Computed values

crystal  space group  system  theory  result
monoclinic MoOF<sub>3</sub>  Cm  calculated at 300 K  r2SCAN+U+rVV10  lattice thermal conductivity 4.5 W/(m K); isotopically pure lattice thermal conductivity 4.5 W/(m K); lattice thermal conductivity in 100 nm grains 3.8 W/(m K); lattice thermal diffusivity 1.7 mm²/s; isochoric heat capacity 2.63 MJ/(m³ K); heat capacity weighted anharmonic linewidth percent of frequency 2.6
Sr2ZnBiAs  P21/m  at 300 K  r2SCAN+rVV10  lattice thermal conductivity 1.4 W/(m K); isotopically pure lattice thermal conductivity 1.4 W/(m K); lattice thermal conductivity in 100 nm grains 1.0 W/(m K); lattice thermal diffusivity 1.1 mm²/s; isochoric heat capacity 1.28 MJ/(m³ K); heat capacity weighted anharmonic linewidth percent of frequency 2.0
cubic Mg<sub>2</sub>C  Fm-3m  calculated at 300 K  r²SCAN  lattice thermal conductivity 31 W/(m K); isotopically pure lattice thermal conductivity 33 W/(m K); lattice thermal conductivity in 100 nm grains 22 W/(m K); lattice thermal diffusivity 12 mm²/s; isochoric heat capacity 2.46 MJ/(m³ K); heat capacity weighted anharmonic linewidth percent of frequency 2.7
monoclinic V<sub>3</sub>WSe<sub>8</sub>  Cm  calculated at 300 K  r2SCAN+rVV10  lattice thermal conductivity 17 W/(m K); isotopically pure lattice thermal conductivity 17 W/(m K); lattice thermal conductivity in 100 nm grains 8.4 W/(m K); lattice thermal diffusivity 9.0 mm²/s; isochoric heat capacity 1.87 MJ/(m³ K); heat capacity weighted anharmonic linewidth percent of frequency 0.69
cubic Sm<sub>2</sub>Sn<sub>2</sub>O<sub>7</sub>  Fd-3m  calculated at 600 K  r²SCAN  lattice thermal conductivity 2.7 W/(m K); isotopically pure lattice thermal conductivity 2.7 W/(m K); lattice thermal conductivity in 100 nm grains 2.0 W/(m K); lattice thermal diffusivity 0.91 mm²/s; isochoric heat capacity 2.92 MJ/(m³ K); heat capacity weighted anharmonic linewidth percent of frequency 6.4
trigonal SrMg<sub>2</sub>S<sub>3</sub>  P-3m1  calculated at 600 K  r²SCAN  lattice thermal conductivity 1.9 W/(m K); isotopically pure lattice thermal conductivity 1.9 W/(m K); lattice thermal conductivity in 100 nm grains 1.6 W/(m K); lattice thermal diffusivity 0.97 mm²/s; isochoric heat capacity 1.96 MJ/(m³ K); heat capacity weighted anharmonic linewidth percent of frequency 6.3
orthorhombic BaPdS<sub>2</sub>  Cmcm  calculated at 600 K  r2SCAN+rVV10  lattice thermal conductivity (a) 0.91 W/(m K); lattice thermal conductivity (b) 0.87 W/(m K); lattice thermal conductivity (c) 1.4 W/(m K)
delafossite YCuO<sub>2</sub>  R-3m  calculated at 300 K  r²SCAN  lattice thermal conductivity 20 W/(m K); isotopically pure lattice thermal conductivity 21 W/(m K); lattice thermal conductivity in 100 nm grains 9.8 W/(m K); lattice thermal diffusivity 9.3 mm²/s; isochoric heat capacity 2.20 MJ/(m³ K); heat capacity weighted anharmonic linewidth percent of frequency 1.8
monoclinic YSbS<sub>3</sub>  P2<sub>1</sub>/m  calculated at 600 K  r2SCAN+rVV10  lattice thermal conductivity (a) 1.7 W/(m K); lattice thermal conductivity (b) 2.6 W/(m K); lattice thermal conductivity (c) 1.3 W/(m K)
K2Ni3S4  Fddd  at 300 K  r²SCAN  lattice thermal conductivity 2.3 W/(m K); isotopically pure lattice thermal conductivity 2.3 W/(m K); lattice thermal conductivity in 100 nm grains 2.0 W/(m K); lattice thermal diffusivity 1.3 mm²/s; isochoric heat capacity 1.80 MJ/(m³ K); heat capacity weighted anharmonic linewidth percent of frequency 1.7
petedunnite (CaZnSi<sub>2</sub>O<sub>6</sub>)  C2/c  calculated at 600 K  r²SCAN  lattice thermal conductivity (a) 2.4 W/(m K); lattice thermal conductivity (b) 2.2 W/(m K); lattice thermal conductivity (c) 4.5 W/(m K)
tetragonal BaLa<sub>2</sub>Sc<sub>2</sub>O<sub>7</sub>  P4<sub>2</sub>/mnm  calculated at 300 K  r²SCAN  lattice thermal conductivity 3.4 W/(m K); isotopically pure lattice thermal conductivity 3.4 W/(m K); lattice thermal conductivity in 100 nm grains 2.5 W/(m K); lattice thermal diffusivity 1.4 mm²/s; isochoric heat capacity 2.36 MJ/(m³ K); heat capacity weighted anharmonic linewidth percent of frequency 3.2